Computed values

GdRu2Ge2 (I4/mmm, No. 139) was studied in r2SCAN meta-GGA, where its on-site magnetic moment m_Gd equals 7.11 μ_B.
Within r2SCAN meta-GGA, Sc2GeTe (R-3m, No. 166) is found to have an average atomic basin volume of scandium from Bader analysis of 12.0 Å^3, an average atomic basin volume of germanium from Bader analysis of 32.3 Å^3 and an average atomic basin volume of tellurium from Bader analysis of 37.4 Å^3.
Ag6ZnIn (P4/mmm, No. 123) was studied in r2SCAN meta-GGA, where its 4d orbital population per Ag atom (occupied states) equals 9.8, its band center ε_4d − E_F of occupied Ag states equals -5.09 eV, its 3d orbital population per Zn atom (occupied states) equals 10, its band center ε_3d − E_F of occupied Zn states equals -7.72 eV, its 5s orbital population per In atom (occupied states) equals 1.4 and its band center ε_5s − E_F of occupied In states equals -6.02 eV.
Ba4SbTe2 (I41/amd) was studied in r²SCAN+rVV10, where its barium 5d density of states at the Fermi energy per eV per barium atom equals 0.37, its antimony 5s density of states at the Fermi energy per eV per antimony atom equals 0.001, its antimony 5p density of states at the Fermi energy per eV per antimony atom equals 0.012, its tellurium 5s density of states at the Fermi energy per eV per tellurium atom equals 0.010 and its tellurium 5p density of states at the Fermi energy per eV per tellurium atom equals 0.013.
La2Mg4PdAu (Amm2, No. 38) was studied in r2SCAN meta-GGA, where its compression modulus equals 56 GPa.
Within r²SCAN+rVV10, Rb2SnI2Br4 (I4/m) is found to have an electron effective mass in the ab plane of 0.52 mₑ and an electron effective mass along [001] of 0.32 mₑ.
KZrVF7 (Pnna) was studied in r²SCAN+U, where its modulus of the zirconium nuclear quadrupole coupling e²Qq/h equals 20.1 MHz, its highest-frequency Zr NQR line equals 5.41 MHz, its V_zz(V) equals -1.51 ×10²¹ V/m², its (V_xx − V_yy)/V_zz at the V site equals 0.24, its modulus of the vanadium nuclear quadrupole coupling e²Qq/h equals 1.90 MHz and its highest-frequency V NQR line equals 0.404 MHz.
Within r²SCAN+rVV10, Na2SrThS4 (P2/m, No. 10) is found to have a nearest-neighbour bond length d(Th–S) of 2.75 Å, a nearest-neighbour bond length d(Na–S) of 2.87 Å and a nearest-neighbour bond length d(Sr–S) of 2.94 Å.
Eu2Y3S6 (C2/m, No. 12) was studied in r2SCAN meta-GGA, where its net magnetization equals 0.00 μB per atom.
LiTl2CrCl6 (P-3m1, No. 164) was studied in r²SCAN+U+rVV10 shifted to the HSE06 gap, where its long-wavelength index of refraction equals 1.98, its high-frequency relative permittivity equals 3.94, its refractive index n (λ = 589 nm) equals 2.04, its birefringence in the long-wavelength limit equals 0.027, its birefringence at a wavelength of 589 nm equals 0.030 and its Abbe coefficient equals 24.
Zr2Pd4Cu3 (C2/m, No. 12) was studied in r2SCAN meta-GGA, where its R at λ = 450 nm equals 52 %, its R at λ = 550 nm equals 51 %, its R at λ = 633 nm equals 50 % and its R at λ = 650 nm equals 51 %.
Within r2SCAN meta-GGA, Rh3PdGa4 (Pmmm, No. 47) is found to have an optical dielectric constant (real part, 633 nm) of 0.20 and an imaginary part of the dielectric function at 633 nm of 12.